DFT results

SevenNet-l3i5 (machine-learned potential) predicts that TaCo2Al [P4/mmm] (remark: doubtful: it relaxed to a cell whose proportions differ from the given one's by over 8%; without LO-TO splitting) has a highest zone-center phonon of 281 cm-1. PET-OMat-S (machine-learned potential) predicts that V$_5$CN$_4$ [I4/m, No. 87] (remark: without LO-TO splitting) has a highest zone-center phonon of 739 cm-1.